Calculated properties

compound	case	method	remark	C_Q (e²qQ/h) of ¹⁷O [MHz]
a-InGaZnO₄ model prepared by cooling at 3 K/ps	O atom (bonded to 3 In and 1 Ga; 3.90 Å from the defect) at an O vacancy holding one H (charge +1; as H on metal; the missing O was bonded to 3 In; nearest metals In at 1.9 Å, In at 2.2 Å, In at 2.3 Å, Ga at 2.9 Å and Ga at 3.5 Å)	LAK on r²SCAN geometries	such values missed their lab check; a learned potential made the glass	2.10